Computed values

At the DFT (r2SCAN) level, the (100) surface of UOS (P4/nmm) (3.7 Å film) (remark: doubtful) shows a WF of 4.62 eV.

At the r²SCAN+D3(BJ) level, HfPt2S3Se3 (Cm) shows a calculated smallest direct gap of 1.170 eV.

At the r²SCAN+rVV10 level, the AgAuMgTi (110) surface (F-43m) (9.1 Å thick) shows a surface energy σ of 1.54 J m⁻².

At the DFT (r2SCAN) level, Ga replacing Al in AlHfPtRh (I-4m2) (1 out of 8) shows a lattice constant a of 4.117 Å, a unit-cell parameter c of 7.428 Å, a mean dopant-site bond length (CN = 12) of 2.825 Å and a ΔV_atom/V_atom of -0.018 %.

At the DFT (r2SCAN) level, Au replacing Co in CoLa (P63/mmc) (1 out of 16) (remark: doubtful) shows a total spin moment m_s of the cell of 8.296 Bohr magnetons.

At the DFT (r2SCAN) level, Sb replacing Sn in Si7Sn (I-42m) (1 out of 4) shows a ΔE_sub of 0.55 eV.

According to hybrid DFT (HSE06), a sheet of BiSbSc2Te6 (Pm) (thickness 1 layer) (remark: doubtful) has a VBM depth below vacuum of 6.13 eV.

According to OFR2, CoMoTiV (P4mm) has a density of states within about 0.2 eV of the Fermi energy of 0.924 states/eV per atom and an average electron speed at the Fermi level of 2.168 10⁵ m/s.

According to DFT (PBEsol), Cu2V3 (I4/mmm) has an elastic stiffness c33 of 303.4 GPa, an elastic stiffness c44 of 67.49 GPa, a ν (Hill average) of 0.329, a polycrystalline longitudinal elastic wave velocity v_l of 6.190 km/s, a shear sound speed (polycrystalline) of 3.122 km/s and a θ_D from elastic constants of 451.1 K.

According to AM05, In8Pt6Si (R-3) has a ΔH_f of -0.42 eV per atom.

According to DFT (PBEsol), Co6Ti5Zn (Immm) has a polycrystalline longitudinal elastic wave velocity v_l of 6.119 km/s, a shear sound speed (polycrystalline) of 3.087 km/s and a θ_D from elastic constants of 444.8 K.

According to DFT (r2SCAN), a neutral Ge interstitial in Ge4SiSn7 (P3m1) (pure-element reservoirs, 36-atom supercell) has a ΔE_f of 2.69 eV.

At the DFT (PBEsol) level, a neutral H interstitial in PRh5Zr (P4/mmm) (28 atoms/cell) shows a density of states within about 0.4 eV of the Fermi energy of 0.666 states/eV per atom.

According to DFT (r2SCAN), the GeMoZr (001) surface (Pnma) (4.1 Å thick) has a surface energy σ of 2.31 J m⁻².

At the DFT (r2SCAN) level, TaPt9Cu2 (P4/mmm) shows a density of states within about 0.4 eV of the Fermi energy of 0.822 states/eV per atom.

At the DFT (PBEsol) level, a neutral Cu interstitial in In6ReO12 (R-3) (38-atom cell, from the pure elements) shows a ΔE_f of 2.59 eV.

According to r²SCAN+rVV10, the (100) surface of CrIr (Cmmm) (8.6 Å film) (remark: doubtful: the run may have ended in a false, metastable or unconverged electronic or spin state) has a density of states within about 0.2 eV of the Fermi energy of 1.077 states/eV per atom, a spin polarisation of the electronic states near the Fermi level of 39.38 % and a largest single-site spin moment (m_max) of 3.709 Bohr magnetons.

According to DFT-LDA, the Cd4MgSeTe4 (010) surface (Cm) (6.8 Å thick) has a VBM depth below vacuum of 5.64 eV.

According to DFT (PBEsol), a neutral N monovacancy (site 4 of 5) in Al5InN5P (Cm) (36 atoms/cell) has a density of states within about 0.4 eV of the Fermi energy of 0.104 states/eV per atom.

According to DFT-LDA, Ag4Sn (I4/m) (remark: doubtful: it includes the strain energy of another functional's geometry) has a ΔH_f of 0.02 eV per atom.

According to DFT (PBEsol), a (100) film of AlCaGaZn2 (~10 Å thick ({100} of the parent tetragonal lattice), outermost Al replaced by Sn) has a WF of 4.01 eV.

At the rVV10 level, a sheet of ZrSnS4 (Cm) (2 layers) shows a VBM depth below vacuum of 6.71 eV.

According to PBEsol+DMFT, Er2RuAu3Sn2 (P-4m2) has a maximum PM-phase persistent d-shell moment of 0.373 Bohr magnetons, a max. d-shell μ_inst of 1.507 Bohr magnetons and a ratio of the quasiparticle effective mass to the band mass of 1.195.

At the TPSS level, the (001) surface of MgB4 (Pnma) (3.7 Å film) (remark: doubtful: it includes the strain energy of another functional's geometry) shows a surface energy σ of 2.17 J m⁻².